DFT results

AgCu7O4 (P2/m, No. 10) was studied in WC, where its energy of formation equals -0.4 eV/atom.
Within SevenNet-0 (machine-learned potential), HfNbO4 (P-4m2, No. 115) (at 15 GPa) is found to have a volume of 10 Å³/atom.
Within PET-OMat-S (machine-learned potential), CdPbSSe (Cm) is found to have a lowest optical phonon at the zone centre (negative if imaginary) of 17.78 cm⁻¹.
Within WC, ScTa3Fe8 (P3m1, No. 156) (spin-unpolarized) is found to have a density of states within about 0.4 eV of the Fermi level of 1.449 states/eV per atom.
Ta2WMoS8 (Pmm2, No. 25) (uniaxially strained by +0.8% along [100]) was studied in PBE+D3(BJ), where its volume equals 18 Å³/atom.
Within MACE-MPA-0+D3(BJ) (machine-learned potential), Bi2S2Te (I41md, No. 109) is found to have a volume of 32 Å³/atom.
Within LDA, Ba2ZrTiO6 (P4/mmm, No. 123) is found to have a lattice constant a of 4.067 Å, a lattice constant c of 8.065 Å, a density of 6.345 g/cm³, a mean distance to the nearest neighbour of 2.154 Å, a shortest distance from Ti to its first shell of neighbours of 1.922 Å and a longest distance from Ti to its first shell of neighbours of 2.033 Å.
Within PBEsol, InAl2As3 (P3m1, No. 156) (uniaxially strained by +0.8% along [0001]) (remark: without LO-TO splitting) is found to have a top optical phonon of 360 cm-1.
LiHgNiF6 (P-31c, No. 163) was studied in PBE+U, where its largest spin moment on one atom equals 2.310 μB.
Al3P2As (P3m1) (-0.75% uniaxial strain along [1-100]) was studied in PBE, where its volume equals 22 Å³/atom.
GeBi2Se2Te2 (R3m) was studied in PET-MAD-S 1.6 (machine-learned potential), where its shear modulus (Hill average) equals 11.77 GPa, its Young's modulus (Hill average) equals 31.82 GPa, its elastic constant C11 equals 52.37 GPa, its elastic constant C12 equals 27.62 GPa, its elastic constant C13 equals 30.27 GPa and its elastic constant C33 equals 42.16 GPa.
Within CHGNet 0.3.0 (machine-learned potential), a sheet of MoSSe is found to have a mean in-plane Young's modulus of the sheet of 75.51 N/m.